{"formula": "non-centrosymmetric orthorhombic HfO₂ (Pca2_1) with a cation-site Y fraction of 12.5%, a compensating O-site vacancy fraction of 3.12% and dopant clustering on adjacent sites", "case": "mechanically free Hf₂₈Y₄O₆₂ cell, single-domain switching by way of Pbcm, oxygen traversing the cation layers", "xc": "LDA", "remark": "the same calculation in r2SCAN+rVV10 missed its lab check; real films switch at far lower fields", "intrinsic coercive field from the path's steepest slope (forward) [MV/cm]": 23.0, "intrinsic coercive field from the path's steepest slope (backward) [MV/cm]": 34.2}
{"formula": "a-InGaZnO (In:Ga:Zn = 10:1:1)", "case": "O atom (of those within 4 Å) whose 1s level changes most at an O vacancy holding one H (charge -1; with two electrons trapped on metals)", "xc": "LAK ΔSCF on r²SCAN geometries", "remark": "not checked against measurements; a learned potential made the glass; most sites may ionize in a larger cell; some sites aren't minima in HSE06; some sites include a lasting rearrangement of the glass; most sites are probably less stable than at charge +1", "scatter (1σ) of the core-level O 1s binding-energy shift (over 23 sites) [eV]": 0.36}
{"formula": "intermediate of the gas-phase ligand transfer ZrCl₄ + Al(N(CH₃)₂)3 → Zr(N(CH₃)₂)Cl₃ + Al(N(CH₃)₂)2Cl", "case": "spin singlet, original and newly formed bonds coexisting", "xc": "ωB97M-V//ωB97X-D3(BJ)", "remark": "not checked against measurements", "enthalpy at 298 K relative to the separated reactants [kJ/mol]": -195.8}
{"formula": "hexagonal GaN", "case": "As_N-Ge_Ga pair, charge +1, atom: Ge with 3 N at 1.88 Å and 1 As at 2.24 Å, part of the defect", "xc": "r2SCAN", "Bader charge of Ge (ground state) [e]": 1.67}
{"formula": "O_i point defect near the interface of a-Al₂O₃ on a-InGaZn₄O₇", "case": "0.1 Å into a-Al₂O₃ from interface 1, q = +2: 2 O neighbors, q = -2: 2 Al + 3 Zn neighbors, E_F = E_VBM(a-InGaZn₄O₇), O₂ molecule reference", "xc": "r2SCAN", "remark": "one site in one model; not checked against measurements", "formation energy (charge +2) [eV]": 1.69}
{"formula": "a bilayer of H-MoSeTe (Se-Mo-Te from the bottom) in AbA CaC stacking", "case": "sites lettered from the bottom, anions in capitals", "xc": "r²SCAN+rVV10", "remark": "not checked against measurements", "energy relative to AbA BcB stacking [meV per unit cell]": 7.44, "electrostatic potential step (vacuum above minus below) [mV]": 1477.4, "electron transfer from the lower layer to the upper [×10¹² cm⁻²]": 3.32}
{"formula": "non-crystalline In-Ga oxide of metal composition In:Ga = 1:1", "case": "In atom (bonded to 5 O at 2.11 to 2.24 Å), pristine structure from quench run 7", "xc": "r2SCAN", "remark": "such values missed their lab check, which had only other elements; a learned potential made the glass", "quadrupole coupling C_Q of ¹¹⁵In [MHz]": 238, "field-gradient asymmetry η": 0.30}
{"formula": "near-interface V_O, amorphous HfO₂ on 1L MoS₂", "case": "molecular O₂ reference state, Fermi level at E_v of the MoS₂ monolayer, site bonded to 4 Hf lying 4.3 Å into amorphous HfO₂ from interface 2", "xc": "HISS", "remark": "one site in one model; not checked against measurements", "formation energy (charge +1) [eV]": 2.75}
{"formula": "single substitutional H impurity in the surface plane of Ru(0001)", "case": "including vacancy formation, with H sitting at the side of the vacancy", "xc": "rev-vdW-DF2", "height of H above the clean surface's top atoms [Å]": 0.95, "displacement of H from the lattice site [Å]": 1.98, "distance from H to the nearest Ru [Å]": 1.81, "Bader charge of H [e]": -0.23, "largest displacement of a host atom [Å]": 0.06}
{"formula": "polar Pca2₁ phase of ZrO₂ with 6.25 cat.% La and H on 3.12% of anion sites", "case": "zero stress, single Zr₃₀La₂O₆₂H₂ SQS, homogeneous polarization switching via the tetragonal phase", "xc": "r²SCAN+rVV10", "remark": "not checked against measurements", "switching barrier [meV per formula unit]": 51.9, "energy of the reversed state relative to the start, with the dopants left in place [meV per formula unit]": 36.5, "spontaneous polarization (half the charge switched along c) [μC/cm²]": 47.5}
{"formula": "α-Al2O3", "sg": "R-3c", "case": "Cl on O's site next to Ge on Al's site, charge -1, spin 1/2, about C1 symmetry, nucleus: Al with 5 O at 1.80 to 1.99 Å and 1 Cl at 2.12 Å, 4.4 Å from the atom with the most spin", "xc": "PBEsol on HSE06 geometries", "quadrupole coupling eQVzz/h of ²⁷Al [MHz]": -4.75, "net spin on the atom (in its Voronoi cell) [electrons]": 0.008}
{"formula": "monoclinic HfO₂", "case": "Al_Hf-La_Hf pair, charge -1, spin 1/2, about C1 symmetry, nucleus: O with 1 O at 2.11 Å and 3 Hf at 2.12 to 2.15 Å, 2.11 Å from the atom with the most spin", "xc": "DD-PBE0 on HSE06 geometries", "remark": "this charge is never the stable one", "isotropic ¹⁷O hyperfine coupling a [MHz]": -72.5, "axial ¹⁷O hyperfine coupling b (A∥ = a + 2b) [MHz]": -79.0, "quadrupole coupling eQVzz/h of ¹⁷O [MHz]": -6.56, "net spin on the atom (in its Voronoi cell) [electrons]": 0.477}